Simulation summary

According to DFT-r2SCAN, CaPt (space group P213) has a magnetic moment per atom of 0.00 μ_B/atom.

According to r2SCAN+rVV10, BeCdSe$_{2}$ (space group Pna2$_{1}$) has a density of 5.27 g/cm³, a formation energy with respect to competing phases of 20 meV atom⁻¹ and a cohesive energy of 3.46 eV atom⁻¹.

According to DFT-r2SCAN, InLu$_{2}$Tc$_{3}$ (space group P6$_{3}$/mmc) has a bulk modulus of 151 GPa.

According to DFT-r2SCAN, LiSrNi (space group P-62m) has a ΔE$_{f}$ of 0.18 eV atom⁻¹.

According to r2SCAN+rVV10, the S$_{7}$Sn$_{8}$Te (11$\bar{2}$3) surface (space group R3) has a surface energy γ of 0.36 J/m².

At the DFT-r2SCAN level, Ho3Pd2Ge3 (space group Cmcm) shows an atomic volume of 20.0 A^3/atom.

At the DFT-r2SCAN level, KMo$_{6}$N$_{9}$ (space group P$\bar{6}$2m) shows an atomic volume of 13.1 A^3/atom.

At the DFT-r2SCAN level, the Ni$_{2}$Tb$_{2}$Zn (112) surface (space group Immm) (spin-restricted) shows a surface energy γ of 1.28 J/m².

According to DFT-HSE06, C$_{3}$Sc$_{4}$ (space group I$\bar{4}$3d) has a ΔE$_{f}$ of -0.59 eV atom⁻¹.

According to DFT-PBEsol, Mg7Nb18O36 (space group Pm) has an area-weighted mean surface energy from the Wulff construction of 0.92 J/m², a surface area fraction of the dominant form on the equilibrium crystal shape of 60 %, an equilibrium crystal shape (ECS) flatness of 3.14, a degree of elongation of the equilibrium particle shape of 1.06, a sphericity of the equilibrium crystal shape of 0.73 and an E$_{form}$ (5 nm NP) of -2.448 eV atom⁻¹.

According to DFT-r2SCAN, Ni3Si2 (space group R-3m) has a shear modulus of 94 GPa and a Young's modulus (Y) of 241 GPa. As measured, Ni3Si2 (Cmc21) has a Young's modulus of 166.77 GPa.

At the DFT-HSE06 level, TiTa2ON4 (space group Cmcm) shows a calculated minimum vertical gap between the valence and conduction bands of 2.70 eV, a calculated electronic band gap E$_{g}$ with SOC included of 2.64 eV, a density of 8.08 g/cm³ and a formation energy with respect to competing phases of 66 meV atom⁻¹.

At the DFT-r2SCAN level, Ce$_{7}$In$_{3}$O$_{2}$ (space group I4/mmm) (remark: the magnetic order is undecided) shows a magnetic moment per atom of 0.00 μ_B/atom.

According to r2SCAN+rVV10, ScSiTe$_{3}$ (space group R$\bar{3}$) has a density of 4.96 g/cm³, a formation energy with respect to competing phases of -47 meV atom⁻¹ and a cohesive energy of 4.11 eV atom⁻¹.

At the r2SCAN with independent particles and HSE06's gap, at 589 nm level, LiPa3O8 (space group Pm-3m) (gap: HSE06, wavelength: 589, thickness: 500) shows a n at 589 nm (for ħω < direct E$_{g}$) of 2.28 and a refractive-index anisotropy Δn at 589 nm (when below the direct energy gap) of 0.000.

At the DFT-r2SCAN level, the (013) surface of Ni3Rh2 (space group Immm) shows a surface energy γ of 2.25 J/m².